With optB88-vdW//rev-vdW-DF2, we obtain for the reaction Ru(CH2CHCHCH2)(PhEt)* → Ru(CH2CHCHCH2)* + PhEt* on Ru(10-15) (PhEt: ethylbenzene) (remark: this method puts whole depositions too far uphill) a reaction energy (each species adsorbed separately) of -1.52 eV.